DFT results

formula; space group; system; functional; remark; highest optical phonon frequency at Γ [cm-1]; experimental value
Ti4Al2CO; P-3m1; -; MACE-MPA-0 (machine-learned potential); without LO-TO splitting; 592; -
polar orthorhombic zirconium dioxide; -; -1% biaxial strain in the (100) plane; PBEsol; without LO-TO splitting; 723; unstrained ZrO2 (monoclinic, P21/c): highest zone-centre phonon 757 cm⁻¹ (highest Raman-active mode, Raman spectroscopy)